1. MnP-type PdSi (Pnma), under biaxial strain of -3% in the (001) plane: r2SCAN (remark: without LO-TO splitting) highest zone-center phonon frequency 395 cm⁻¹